compound, system, functional, remark, result
Ge/In0.3125Al0.6875P on Ge(110), -, HSE06 + spin-orbit coupling, this method failed a lab check: barrier for electrons, electron barrier from the first layer into the second 0.031 eV
Fm-3m BaSe(100)/P-3m1 BaMg2Sb2(10-11) junction, -, r2SCAN+rVV10 with HSE06 band edges, -, valence offset (film less substrate) -1.64 eV; conduction offset (film less substrate) -0.14 eV
Pt(001) in contact with β-silicon nitride-structured Si3N4(10−10), -, r2SCAN+rVV10, -, spacing 1.91 Å
Er2Ti2O7 deposited on 4H-SiC, -, dielectric-dependent PBE0, a learned potential made the glass; 4f levels left out, theoretical insulator gap 5.364 eV
P-6m2 WC(10-11) on Pnma MoO3(100), -, r2SCAN+rVV10, -, shortest distance across 1.83 Å; interface dipole -2.30 eV
R-3m KLaO2(0001) on P63/mmc MoS2(0001), -, r2SCAN+rVV10 with HSE06 band edges, -, valence offset (film less substrate) 0.51 eV; conduction offset (film less substrate) 4.19 eV
W(110) in contact with CdF2(111), -, r2SCAN+rVV10 with HSE06 band edges, -, electron barrier 0.28 eV
I-42d ZnSnSb2(110)/F-43m AlSb(110) junction, -, r2SCAN+rVV10, not checked against measurements, valence offset (film less substrate) 0.48 eV; conduction offset (film less substrate) -0.72 eV
film of LaSi2 on ZnTe(001), -, DFT-r2SCAN, -, interface energy -0.59 J/m²
W(110) in contact with LiCl(001), -, r2SCAN+rVV10, -, spacing 2.88 Å
C2/m Al2O3(100) on Pbca PdSe2(001), -, r2SCAN+rVV10 with HSE06 band edges, -, valence offset (film less substrate) -2.63 eV
I4mm BaSrTi2O6(110) [perovskite (100)]/I-42m Ag2ZnSnS4(001) junction, -, r2SCAN+rVV10 with HSE06 band edges, -, valence offset (film less substrate) -1.61 eV; conduction offset (film less substrate) 0.37 eV
In0.4375Ga0.5625As0.1875Sb0.8125/In0.5625Ga0.4375As0.125Sb0.875 heterojunction on InAs0.375Sb0.625(001), -, HSE06 + spin-orbit coupling, a layer has next to no gap, electron barrier from the first layer into the second 0.046 eV; hole barrier from the first layer into the second 0.045 eV; theoretical first layer's gap -0.063 eV; theoretical second layer's gap 0.028 eV
"crystalline CdNb/ZrO2, with 2 interfacial O atoms per nm²", -, DFT-r2SCAN, a learned potential made the glass, work function of the parted electrode 4.296 eV; unrelaxed work of separation 2.471 J/m²
Ti3Rh5 on Ge(001), -, DFT-r2SCAN, -, interface energy 0.69 J/m²
PdS2 monolayer on a Cu(100) electrode, -, r2SCAN+rVV10, -, unrelaxed work of separation 1.293 J/m²; spacing 2.052 Å; work function of the contact 4.603 eV; change of vacuum level on adding the sheet 0.015 eV
R-3c LaAlO3(01-12) on Fm-3m Pd(100), -, r2SCAN+rVV10, this method missed its lab check, static permittivity of the film's bulk crystal along the normal 25.7; electronic permittivity of the film's bulk crystal along the normal 4.44
Fm-3m NiSi2(110) covered by C2/c Ta6S(10-1), -, r2SCAN+rVV10, -, work of separation 3.45 J/m²; shortest distance across 2.47 Å; contact potential -0.75 eV
film of C49-TiSi2 on CdSe(10-10), -, DFT-r2SCAN, -, interface energy 0.55 J/m²
film of Ir on ZnO(0001), -, DFT-r2SCAN, -, interface energy 2.41 J/m²
"As segregated at the SiO2/Si(111) interface on the Si site, graded interface model", 0.65×10¹⁴ cm⁻², DFT-r2SCAN, a nearly equal site gives another shift; an idealized interface; this method failed its lab check, segregation energy (from the interior of Si) -0.02 eV
Pbcn BiVO4(010) on Cmcm Ca3VN3(100), -, r2SCAN+rVV10, -, work of separation 1.15 J/m²; shortest distance across 2.23 Å; interface dipole 2.80 eV
Pnma MoO3(100) covered by P6/mmm NbAu2(11-20), -, r2SCAN+rVV10, -, shortest distance across 2.10 Å; interface dipole -1.40 eV
substitutional Be on the Ge site at the GaAs/Ge(001) interface, 0.78×10¹⁴ cm⁻², DFT-r2SCAN, -, segregation energy (from the interior of Ge) -0.66 eV
HfS2 monolayer on an Ir(111) electrode, -, r2SCAN+rVV10 with HSE06 band edges, "this method failed a lab check: a barrier's change between two contacts, against spectra", electron barrier 0.568 eV; hole barrier 1.485 eV
monolayer h-BN on Bi(0001), -, r2SCAN+rVV10 with HSE06 band edges, -, electron barrier 2.811 eV; hole barrier 2.81 eV
silicon in titanium, -, DFT-r2SCAN, -, slope of the stacking-fault energy -26.252 mJ/m² per at.%; stacking-fault energy of the pure metal 349.498 mJ/m²; volume added per dissolved atom -7.169 Å³
"F-43m CdS(110)/F-43m InAs(110) junction, coincidence cell 2", -, r2SCAN+rVV10, this method missed its lab check, valence offset (film less substrate) -1.22 eV; conduction offset (film less substrate) 0.26 eV
film of Sb on 6H-SiC(0001), -, DFT-r2SCAN, -, interface energy 1.51 J/m²
film of YPt3 on GaP(100), -, DFT-r2SCAN, -, interface energy 0.35 J/m²
SiGe (Ge content 53.125%)/SiGe (Ge content 84.375%) heterojunction on Si0.25Ge0.75(001), -, HSE06 + spin-orbit coupling, -, electron barrier from the first layer into the second 0.296 eV; hole barrier from the first layer into the second -0.233 eV; theoretical first layer's gap 0.836 eV; theoretical second layer's gap 0.899 eV
Pm-3n Mo3Ga(100) on R-3c Fe2O3(10-11), -, r2SCAN+rVV10, -, shortest distance across 1.90 Å; interface dipole -0.97 eV